First-principles data

orthorhombic Ce3PuO8 (cerium plutonium oxide) (Cmmm) by r2SCAN meta-GGA → largest atomic moment 3.58 μB, magnetisation 0.29 T, lead of parallel spins over the best other order 1 meV per magnetic atom
TiVO4 (Pnc2) by r2SCAN meta-GGA → net magnetic moment 0.17 μB/atom
orthorhombic DyReB2 (dysprosium rhenium boride) (Pnma) by DFT (PBE) (remark: 4f moments left out) → net magnetic moment 0.00 μB/atom
trigonal gallium(III) nitride (P3m1) by r2SCAN, on the structure from r2SCANh, of the electrons alone, at long wavelengths → refractive index in r2SCAN 2.329, birefringence in r2SCAN 0.018; vs lab value: GaN (wurtzite, P63mc): refractive index = 2.35 (at 1000 nm)
orthorhombic Sr(OH)F·2H2O (Cmc21) by r2SCAN+rVV10 → net magnetic moment 0.00 μB/atom
monoclinic NaRuIrO6 (sodium ruthenium iridium oxide) (P21/m) by r2SCAN meta-GGA → formation energy -0.98 eV/atom
tetragonal U2YbON2 (I4/mmm) by r2SCAN meta-GGA → formation energy -2.02 eV/atom
trigonal niobium dioxyfluoride (P3121) by DD-r2SCANH with spin-orbit coupling → excess of the least direct gap over the band gap by DD-r2SCANH 0.18 eV
tetragonal CeMg2Si2 (cerium magnesium silicide) (P4/mmm) by r2SCAN meta-GGA → formation energy -0.48 eV/atom
trigonal TlScSe2O8 (P-3m1) by r2SCAN meta-GGA → formation energy -1.43 eV/atom
tetragonal Mg4BaGeSb2 (P4/mmm) by HSEsol → net magnetic moment 0.00 μB/atom
cubic Pd3O4 (palladium oxide) (Pm-3n) by r2SCAN meta-GGA → largest atomic moment 0.11 μB, magnetisation 0.10 T, size of the spin polarisation at Fermi level 50 %, lead of parallel spins over the best other order 5 meV per magnetic atom
CeAuSb (P63/mmc) by r2SCAN meta-GGA → density 9.61 g/cm³, energy above competing phases 1 meV/atom, cohesive energy 4.33 eV/atom, states at Fermi level 0.24 per eV per atom
rhombohedral TiNbN3 (titanium niobium nitride) (R-3) by r2SCAN meta-GGA → computed band gap 1.30 eV
AgCd2GaTe4 (I-42m) by r2SCAN meta-GGA → volume 32.9 Å³/atom
delafossite LuAgO2 (R-3m) by HSE06 hybrid DFT → volume 15.8 Å³/atom